[rev-vdW-DF2] adsorbed acac layer on Al/Co-terminated CoAl(110), 1.6 nm² cell, acac: acetylacetonate (remark: not checked against measurements; the program warned about an electronic state): integral formation energy per adsorbate at 0.6 nm⁻² coverage, vs. CH4(g), H2O(g) and H2(g) = 3.53 eV, integral formation energy per adsorbate at 1.9 nm⁻² coverage, vs. CH4(g), H2O(g) and H2(g) = 3.54 eV
[rev-vdW-DF2] an adlayer of atomic H on Si-terminated IrSi(011) (axes b < a < c), 1.57 nm² cell (remark: not checked against measurements; at best metastable in rev-vdW-DF2): average formation energy per adsorbate at a coverage of 20.3 nm⁻², relative to gas-phase H2 = -0.20 eV, average formation energy per adsorbate at a coverage of 22.9 nm⁻², relative to gas-phase H2 = -0.11 eV, average formation energy per adsorbate at a coverage of 23.5 nm⁻², relative to gas-phase H2 = -0.07 eV
[r2SCAN+rVV10//rev-vdW-DF2] layer of O adatoms on the N-terminated ε-TaN(10-11) surface, 1.12 nm² of surface per periodic cell (remark: not checked against measurements; the surface itself rearranges): average formation energy per adsorbate at a coverage of 7.1 nm⁻², relative to gas-phase O2 = -4.24 eV, average formation energy per adsorbate at a coverage of 10.7 nm⁻², relative to gas-phase O2 = -3.78 eV
[rev-vdW-DF2] NH-covered Rh(211), 1.07 nm² of surface per periodic cell: average formation energy per adsorbate at a coverage of 0.9 nm⁻², relative to gas-phase NH3 and H2 = -0.24 eV, average formation energy per adsorbate at a coverage of 3.7 nm⁻², relative to gas-phase NH3 and H2 = -0.18 eV, average formation energy per adsorbate at a coverage of 5.6 nm⁻², relative to gas-phase NH3 and H2 = -0.12 eV, average formation energy per adsorbate at a coverage of 7.5 nm⁻², relative to gas-phase NH3 and H2 = 0.04 eV, average formation energy per adsorbate at a coverage of 9.4 nm⁻², relative to gas-phase NH3 and H2 = 0.18 eV, average formation energy per adsorbate at a coverage of 11.2 nm⁻², relative to gas-phase NH3 and H2 = 0.32 eV
[rev-vdW-DF2] an adlayer of atomic Si on Ir(211), 1.09 nm² cell: average formation energy per adsorbate at a coverage of 0.9 nm⁻², relative to gas-phase SiH4 and H2 = -2.46 eV, average formation energy per adsorbate at a coverage of 3.7 nm⁻², relative to gas-phase SiH4 and H2 = -2.27 eV, average formation energy per adsorbate at a coverage of 5.5 nm⁻², relative to gas-phase SiH4 and H2 = -2.01 eV, average formation energy per adsorbate at a coverage of 7.3 nm⁻², relative to gas-phase SiH4 and H2 = -1.82 eV, average formation energy per adsorbate at a coverage of 9.1 nm⁻², relative to gas-phase SiH4 and H2 = -1.66 eV, average formation energy per adsorbate at a coverage of 11.0 nm⁻², relative to gas-phase SiH4 and H2 = -1.51 eV
[r2SCAN+rVV10//rev-vdW-DF2] CHC-covered Ru(10-11), 0.93 nm² of surface per periodic cell: average formation energy per adsorbate at a coverage of 1.1 nm⁻², relative to gas-phase CH4 and H2 = 1.64 eV, average formation energy per adsorbate at a coverage of 2.2 nm⁻², relative to gas-phase CH4 and H2 = 1.65 eV, average formation energy per adsorbate at a coverage of 3.2 nm⁻², relative to gas-phase CH4 and H2 = 1.65 eV, average formation energy per adsorbate at a coverage of 4.3 nm⁻², relative to gas-phase CH4 and H2 = 1.79 eV, average formation energy per adsorbate at a coverage of 5.4 nm⁻², relative to gas-phase CH4 and H2 = 1.91 eV, average formation energy per adsorbate at a coverage of 6.5 nm⁻², relative to gas-phase CH4 and H2 = 2.06 eV
[optB88-vdW//rev-vdW-DF2] layer of F adatoms on the Ni-terminated (100) face of delta-phase Ni2Si (axes b < a < c), 1.05 nm² of surface per periodic cell (remark: not checked against measurements; the surface itself rearranges): average formation energy per adsorbate at a coverage of 5.7 nm⁻², relative to gas-phase F2 = -3.55 eV, average formation energy per adsorbate at a coverage of 7.6 nm⁻², relative to gas-phase F2 = -3.55 eV, average formation energy per adsorbate at a coverage of 9.6 nm⁻², relative to gas-phase F2 = -3.44 eV, average formation energy per adsorbate at a coverage of 11.5 nm⁻², relative to gas-phase F2 = -3.39 eV
[optB88-vdW//rev-vdW-DF2] O adatom overlayer on Ni(111), 0.85 nm² of surface per periodic cell (remark: not checked against measurements): average formation energy per adsorbate at a coverage of 1.2 nm⁻², relative to gas-phase O2 = -2.50 eV, average formation energy per adsorbate at a coverage of 4.7 nm⁻², relative to gas-phase O2 = -2.50 eV, average formation energy per adsorbate at a coverage of 7.1 nm⁻², relative to gas-phase O2 = -2.28 eV, average formation energy per adsorbate at a coverage of 9.4 nm⁻², relative to gas-phase O2 = -2.12 eV, average formation energy per adsorbate at a coverage of 10.6 nm⁻², relative to gas-phase O2 = -1.97 eV, average formation energy per adsorbate at a coverage of 11.8 nm⁻², relative to gas-phase O2 = -1.86 eV
[optB88-vdW//rev-vdW-DF2] adsorbed Cp layer on the Si-terminated TaSi2(10-12) surface, 2.04 nm² of surface per periodic cell (remark: not checked against measurements): average formation energy per adsorbate at a coverage of 3.9 nm⁻², relative to gas-phase CH4 and H2 = 5.54 eV, average formation energy per adsorbate at a coverage of 4.9 nm⁻², relative to gas-phase CH4 and H2 = 5.70 eV
[r2SCAN+rVV10//rev-vdW-DF2] B adatom overlayer on Mo(111), 1.2 nm² of surface per periodic cell (remark: lies above a mixture of thinner and denser layers in rev-vdW-DF2): average formation energy per adsorbate at a coverage of 3.3 nm⁻², relative to gas-phase BH3 and H2 = -1.87 eV, average formation energy per adsorbate at a coverage of 4.2 nm⁻², relative to gas-phase BH3 and H2 = -1.87 eV, average formation energy per adsorbate at a coverage of 5.8 nm⁻², relative to gas-phase BH3 and H2 = -1.80 eV
[rev-vdW-DF2] adsorption layer of (CH3)3CN on the molybdenum/nitrogen-terminated (001) facet of beta-phase Mo2N, 1.08 nm² of surface per periodic cell (remark: not checked against measurements; a forced packing, past saturation): integral formation energy per adsorbate at 4.6 nm⁻² coverage, vs. CH4(g), NH3(g) and H2(g) = 2.52 eV, integral formation energy per adsorbate at 5.6 nm⁻² coverage, vs. CH4(g), NH3(g) and H2(g) = 3.41 eV
[optB88-vdW//rev-vdW-DF2] an adlayer of Me-amd on Al/Rh-terminated RhAl(110), 1.01 nm² cell, Me-amd: N,N'-dimethylacetamidinate (remark: not checked against measurements): integral formation energy per adsorbate at 1.0 nm⁻² coverage, vs. CH4(g), NH3(g) and H2(g) = 3.02 eV, integral formation energy per adsorbate at 2.0 nm⁻² coverage, vs. CH4(g), NH3(g) and H2(g) = 3.03 eV, integral formation energy per adsorbate at 3.0 nm⁻² coverage, vs. CH4(g), NH3(g) and H2(g) = 3.07 eV, integral formation energy per adsorbate at 4.0 nm⁻² coverage, vs. CH4(g), NH3(g) and H2(g) = 3.30 eV
[optB88-vdW//rev-vdW-DF2] an adlayer of (CH3)3CN on Si-terminated NbSi2(10-12), 1.53 nm² cell (remark: not checked against measurements; the surface itself rearranges; may be far too high, as forms that rebuild the surface were set aside): integral formation energy per adsorbate at 4.6 nm⁻² coverage, vs. CH4(g), NH3(g) and H2(g) = 2.62 eV
[RPBE//rev-vdW-DF2] CH2CHCH2 adlayer on the Si-terminated CoSi2 (111) facet, 1.12 nm² of surface per periodic cell (remark: not checked against measurements; the surface itself rearranges; a forced packing, past saturation): average formation energy per adsorbate at a coverage of 9.0 nm⁻², relative to gas-phase CH4 and H2 = 4.98 eV
[r2SCAN+rVV10//rev-vdW-DF2] overlayer of I atoms on hexagonal MoSi2(10-11) (Si termination), 1.07 nm² of surface per periodic cell (remark: not checked against measurements): average formation energy per adsorbate at a coverage of 5.6 nm⁻², relative to gas-phase I2 = -1.40 eV
[optB88-vdW//rev-vdW-DF2] adsorbed CH3O on the Al-terminated (001) surface of θ-CuAl2, 1.46 nm² of surface per periodic cell (remark: not checked against measurements; the surface itself rearranges; at best metastable in rev-vdW-DF2): integral formation energy per adsorbate at 8.9 nm⁻² coverage, vs. CH4(g), H2O(g) and H2(g) = -0.46 eV
[RPBE//rev-vdW-DF2] adsorbed N(CH3)2 on Si-terminated PtSi(011), with lattice axes ordered b < a < c, 1.58 nm² of surface per periodic cell (remark: not checked against measurements; the surface itself rearranges; a forced packing, past saturation): integral formation energy per adsorbate at 6.3 nm⁻² coverage, vs. CH4(g), NH3(g) and H2(g) = 2.77 eV, integral formation energy per adsorbate at 7.6 nm⁻² coverage, vs. CH4(g), NH3(g) and H2(g) = 3.63 eV
[optB88-vdW//rev-vdW-DF2] atomic Ti overlayer on Si-terminated TiSi2(111), Strukturbericht type C54, 1.36 nm² of surface per periodic cell (remark: not checked against measurements; the surface itself rearranges; at best metastable in rev-vdW-DF2; the program warned about an electronic state; may be far too high, as forms that rebuild the surface were set aside): average formation energy per adsorbate at a coverage of 7.3 nm⁻², relative to bulk Ti = -0.18 eV, average formation energy per adsorbate at a coverage of 22.0 nm⁻², relative to bulk Ti = 0.19 eV
[optB88-vdW//rev-vdW-DF2] an adlayer of SiF on Si-terminated TiSi(210) (axes b < c < a), 0.97 nm² cell (remark: not checked against measurements; at best metastable in rev-vdW-DF2): integral formation energy per adsorbate at 14.4 nm⁻² coverage, vs. HF(g), SiH4(g) and H2(g) = -1.04 eV
[r2SCAN+rVV10//rev-vdW-DF2] adsorbed acac layer on Al/Ir-terminated IrAl(110), 1.79 nm² cell, acac: acetylacetonate (remark: not checked against measurements): integral formation energy per adsorbate at 3.9 nm⁻² coverage, vs. CH4(g), H2O(g) and H2(g) = 5.18 eV, integral formation energy per adsorbate at 4.5 nm⁻² coverage, vs. CH4(g), H2O(g) and H2(g) = 5.36 eV
[rev-vdW-DF2] O adatom overlayer on W(110), 1.14 nm² of surface per periodic cell (remark: the surface itself rearranges; at best metastable in rev-vdW-DF2): average formation energy per adsorbate at a coverage of 19.3 nm⁻², relative to gas-phase O2 = -3.33 eV
[optB88-vdW//rev-vdW-DF2] N adlayer on the mixed Al/Ni-terminated NiAl(110) surface, 0.94 nm² of surface per periodic cell (remark: not checked against measurements; the surface itself rearranges; lies above a mixture of thinner and denser layers in rev-vdW-DF2): average formation energy per adsorbate at a coverage of 8.5 nm⁻², relative to gas-phase N2 = -0.24 eV
[RPBE//rev-vdW-DF2] an adlayer of NH2 on Si-terminated HfSi(210) (axes b < c < a), 1.07 nm² cell (remark: not checked against measurements; the surface itself rearranges; at best metastable in rev-vdW-DF2): average formation energy per adsorbate at a coverage of 13.1 nm⁻², relative to gas-phase NH3 and H2 = 0.32 eV
[optB88-vdW//rev-vdW-DF2] OH on γ-phase TiAl(110) with Al termination, 1.37 nm² of surface per periodic cell (remark: not checked against measurements; the surface itself rearranges): average formation energy per adsorbate at a coverage of 15.3 nm⁻², relative to gas-phase H2O and H2 = -1.57 eV, average formation energy per adsorbate at a coverage of 17.5 nm⁻², relative to gas-phase H2O and H2 = -1.52 eV, average formation energy per adsorbate at a coverage of 18.3 nm⁻², relative to gas-phase H2O and H2 = -1.46 eV
[optB88-vdW//rev-vdW-DF2] B adatom overlayer on Co(0001), 0.85 nm² of surface per periodic cell (remark: not checked against measurements; the surface itself rearranges; at best metastable in rev-vdW-DF2; lies above a mixture of thinner and denser layers in rev-vdW-DF2; may be far too high, as forms that rebuild the surface were set aside): average formation energy per adsorbate at a coverage of 11.8 nm⁻², relative to gas-phase BH3 and H2 = -0.86 eV
[RPBE//rev-vdW-DF2] OH adlayer on Si-terminated MnP-type RhSi(011) (b < a < c), 1.58 nm² of surface per periodic cell (remark: not checked against measurements; the surface itself rearranges; at best metastable in rev-vdW-DF2; lies above a mixture of thinner and denser layers in rev-vdW-DF2): average formation energy per adsorbate at a coverage of 13.3 nm⁻², relative to gas-phase H2O and H2 = -0.17 eV
[optB88-vdW//rev-vdW-DF2] I adatom layer on the NiSi (010) facet with mixed nickel/silicon termination (axis convention b < a < c), 1.16 nm² of surface per periodic cell (remark: not checked against measurements): average formation energy per adsorbate at a coverage of 6.1 nm⁻², relative to gas-phase I2 = -1.51 eV, average formation energy per adsorbate at a coverage of 6.9 nm⁻², relative to gas-phase I2 = -1.39 eV, average formation energy per adsorbate at a coverage of 7.8 nm⁻², relative to gas-phase I2 = -1.29 eV
[optB88-vdW//rev-vdW-DF2] CN on Si-terminated t-WSi2(112), 1.24 nm² of surface per periodic cell (remark: not checked against measurements; the surface itself rearranges; at best metastable in rev-vdW-DF2; may be far too high, as forms that rebuild the surface were set aside): integral formation energy per adsorbate at 14.5 nm⁻² coverage, vs. CH4(g), NH3(g) and H2(g) = 2.75 eV
[optB88-vdW//rev-vdW-DF2] OH-covered Pt(111), 1.29 nm² of surface per periodic cell (remark: at best metastable in rev-vdW-DF2): average formation energy per adsorbate at a coverage of 7.0 nm⁻², relative to gas-phase H2O and H2 = 0.42 eV, average formation energy per adsorbate at a coverage of 15.5 nm⁻², relative to gas-phase H2O and H2 = 0.56 eV
[optB88-vdW//rev-vdW-DF2] Sc/Si-terminated ScSi(010) surface with a layer of adsorbed CH3O (lattice parameters c < a < b), 1.16 nm² of surface per periodic cell (remark: not checked against measurements; the surface itself rearranges; the program warned about an electronic state; may be far too high, as forms that rebuild the surface were set aside): integral formation energy per adsorbate at 10.3 nm⁻² coverage, vs. CH4(g), H2O(g) and H2(g) = -0.47 eV, integral formation energy per adsorbate at 12.0 nm⁻² coverage, vs. CH4(g), H2O(g) and H2(g) = -0.14 eV
[r2SCAN+rVV10//rev-vdW-DF2] an adlayer of atomic P on Al-terminated RuAl(100), 1.07 nm² cell (remark: not checked against measurements; at best metastable in rev-vdW-DF2): average formation energy per adsorbate at a coverage of 14.9 nm⁻², relative to gas-phase PH3 and H2 = -0.37 eV
[r2SCAN+rVV10//rev-vdW-DF2] atomic N adlayer on Si-terminated Mo5Si3(110), 1.01 nm² of surface per periodic cell (remark: not checked against measurements): average formation energy per adsorbate at a coverage of 1.0 nm⁻², relative to gas-phase N2 = -1.07 eV